Computed values

Task: estimate the HISS + one-dimensional multiphonon theory with HSE06 coupling result for substitutional Tc on the Hf site in baddeleyite-type hafnium(IV) oxide (net spin 3 μB at charge 0 and 2 μB at charge -1) (remark: from an extrapolated curve; depends on where the coupling is taken; such values missed their lab check badly, and real capture can be far faster).
Answer: direct multiphonon capture cross-section at 300 K (electron capture at charge 0) 4.7e-18 cm²

Task: estimate the DD-r2SCAN + one-dimensional multiphonon theory with HSE06 coupling result for As on N's site next to a vacancy of Ga in wurtzite GaN [P63mc] (net spin 1 μB at charge -2 and 0 μB at charge -3) (remark: such values missed their lab check badly, and real capture can be far faster).
Answer: direct multiphonon capture cross-section at 300 K (electron capture at charge -2) 1.4e-18 cm²

Task: estimate the r2SCAN + one-dimensional multiphonon theory with HSE06 coupling result for the complex formed by an O vacancy and substitutional Hf on the In site in InGaZnO₄ (indium gallium zinc oxide) [P2/m] (with its cations ordered, on the In site with 6 O neighbours at a mean 2.19 Å and the O site with 3 In + 1 Zn neighbours at a mean 2.12 Å, net spin 1 μB at charge +2 and 0 μB at charge +1, in a metastable form at charge +2) (remark: one charge is never the lowest (negative U); the pair isn't bound at some charges; one vibration describes it poorly; near or past the s-wave limit, so it only shows fast capture; such values missed their lab check badly, and real capture can be far faster).
Answer: direct multiphonon capture cross-section at 300 K (electron capture at charge +2) 1.8e-12 cm²

Q: What does r2SCAN + one-dimensional multiphonon theory with HSE06 coupling give for interstitial Co in 4H-SiC [P63mc] (net spin 2 μB at charge +1 and 1 μB at charge 0, in a metastable form at charge +1) (remark: one charge is never the lowest (negative U); other routes probably dominate; such values missed their lab check badly, and real capture can be far faster)?
A: The direct multiphonon capture cross-section at 300 K (hole capture at charge 0) is 8.9e-16 cm².